First-principles data

At the r²SCAN+U with independent particles and HSE06's gap level, cubic NiO (gap: HSE06, wavelength: 207, thickness: 500) shows an absorption coefficient at 207 nm of 145.42 per μm, a limiting solar efficiency of a film 500 nm thick of 0.0 %, an electronic permittivity by independent particles of 4.78 and a Abbe number of 25.0. Experiment gives it an electronic permittivity of 5.4.
According to r2SCAN, the (0001) surface of MnCuGa [P63/mmc] has a work function of 3.74 eV.
At the PBEsol level, cubic ScTaRu2 [Fm-3m] shows a shear modulus of 109 GPa and a Young's modulus of 281 GPa.
According to AMSET (on r²SCAN's bands), triclinic SbPS4 [P-1] has a mobility of electrons in the photodiode of 4.4 cm²/(V s) and a mobility of holes in the photodiode of 1.9 cm²/(V s).
At the r²SCAN+rVV10 level, the (101) facet of tetragonal MgCdBe2Se4 [I-42m] shows a surface energy of 0.68 J/m².
According to r²SCAN+U with the gap of HSE06, with independent particles, starovaite (KCu5V3O13) has a film's extinction coefficient k at 193 nm of 0.98 and a film's refractive index n at 193 nm of 2.35.
At the r2SCAN level, rhombohedral Ba6SnNb4O18 [R-3m] shows a volume of 14.3 Å³ per atom.
According to Boltzmann equation in the hybrid HSE06, wurtzite-stannite Cu2MgSiSe4 has a share of the lattice thermal conductivity that is tunnelling between modes at 300 K by the Boltzmann equation in HSE06 of 4.12 %, a ratio of the best direction's lattice thermal conductivity to the worst's at 300 K by the Boltzmann equation in HSE06 of 1.28, a lattice thermal conductivity in HSE06 at 300 K in the worst direction of 2.80 W/(m K), a mean width of the phonons, as a share of their frequency, at 300 K by the Boltzmann equation in HSE06 of 2.60 % and a mean lattice thermal conductivity at 300 K by the Boltzmann equation in HSE06 of 3.27 W/(m K).
According to optB86b-vdW, BiSb3Te6 [R3m] has a density of 6.71 g/cm³ and an energy above competing phases of -1 meV/atom.
At the r²SCAN+rVV10 level, FeP4 [C2221] shows a density of 4.27 g/cm³, an energy above competing phases of 23 meV/atom and a cohesive energy of 4.18 eV/atom. In experiments on it, the density is 4.22 g/cm³ (orthorhombic high-pressure (p), 298 K, X-ray density).
According to optB86b-vdW, hexagonal SrCu [P63/mmc] has a magnetic moment of 0.00 μB per atom.
At the r2SCAN level, orthorhombic Cu3Au13 [Amm2] shows a bulk modulus of 153 GPa.
At the optB86b-vdW level, rhombohedral Bi2GeTe4 [R-3m] shows a formation energy of -0.18 eV per atom. Experiment gives Bi2GeTe4 (R-3m) a formation enthalpy of -114 kJ/mol.
At the Boltzmann equation in the hybrid HSE06 level, orthorhombic Hf(CN2)2 [Pbcn] shows a share of the lattice thermal conductivity that is tunnelling between modes at 300 K by the Boltzmann equation in HSE06 of 16.06 %, a ratio of the best direction's lattice thermal conductivity to the worst's at 300 K by the Boltzmann equation in HSE06 of 1.65, a lattice thermal conductivity in its worst direction at 300 K by the Boltzmann equation in HSE06 of 1.74 W/(m K), a mean width of the phonons, as a share of their frequency, at 300 K by the Boltzmann equation in HSE06 of 3.46 % and a mean lattice thermal conductivity in HSE06 at 300 K of 2.2 W/(m K).
At the r2SCAN level, the (110) facet of orthorhombic HfZr2N [C2221] shows a surface energy of 2.06 J/m².
According to G0W0@r²SCAN (with r²SCAN's spin-orbit coupling added), monoclinic Pb3CdNb2O9 [Cm] has a computed least direct gap by G0W0 with spin-orbit coupling of 4.14 eV and a computed excess of the least direct gap over the band gap by G0W0 with spin-orbit coupling of 0.03 eV.
At the HSE06 level, monoclinic Ba3Si4P6 [P21/m] shows a computed band gap of 1.08 eV.
At the r2SCAN level, La2Ni3ZnSi4 [P-4m2] shows a product of λ and the phonons' mean square energy in r2SCAN, with any correction for spin-orbit coupling of 206 meV² and a logarithmic mean energy of the phonons that couple in r2SCAN, with any correction for spin-orbit coupling of 19.5 meV.
At the r²SCAN+rVV10 level, orthorhombic LuAl3C3 [Pbca] shows a shear modulus of 153 GPa and a Young's modulus of 356 GPa.
According to Boltzmann equation in the hybrid HSE06, monoclinic Na2MgGeO4 [Pc] has a share of the lattice thermal conductivity that is tunnelling between modes at 300 K by the Boltzmann equation in HSE06 of 6.00 %, a ratio of the best direction's lattice thermal conductivity to the worst's at 300 K by the Boltzmann equation in HSE06 of 1.35, a lattice thermal conductivity in its worst direction at 300 K by the Boltzmann equation in HSE06 of 6.50 W/(m K), a mean width of the phonons, as a share of their frequency, at 300 K by the Boltzmann equation in HSE06 of 1.90 % and a mean lattice thermal conductivity in HSE06 at 300 K of 7.5 W/(m K).
According to the static χ⁽²⁾, static, by perturbation theory, triclinic C12H5N18 [P-1] has a largest static d for like polarisations of 0.00 pm/V and a powder-averaged static d of 0.00 pm/V.
According to Boltzmann equation in PET-OMAD, on a structure that the potential relaxed and DFT didn't, monoclinic Sn5Se7 [P21/m] (temperature: 300) has a mean lattice thermal conductivity at 300 K by the Boltzmann equation in a learned potential of 0.92 W/(m K), a lattice thermal conductivity in its best direction at 300 K by the Boltzmann equation in a learned potential of 1.53 W/(m K), a lattice thermal conductivity in its worst direction at 300 K by the Boltzmann equation in a learned potential of 0.44 W/(m K), a ratio of the best direction's lattice thermal conductivity to the worst's at 300 K by the Boltzmann equation in a learned potential of 3.47, a mean lattice thermal conductivity with one isotope of each element at 300 K by the Boltzmann equation in a learned potential of 0.92 W/(m K) and a mean width of the phonons, as a share of their frequency, at 300 K by the Boltzmann equation in a learned potential of 2.90 %.
At the r2SCAN level, monoclinic Sc4GeTe3 [P2/c] shows a bulk modulus of 67 GPa.
According to r2SCAN, the (10-12) facet of hexagonal ScPtAl [P63/mmc] has a surface energy of 1.43 J/m².